{"formula": "tetragonal Mo5GeB2", "sg": "I4/mcm", "xc": "DFT (LDA)", "formation energy from the elements [eV per atom]": -0.3}
{"formula": "Ni2MnGa", "sg": "Fm-3m", "case": "(111) surface", "xc": "DFT-r2SCAN", "γ_surf [J/m²]": 1.9}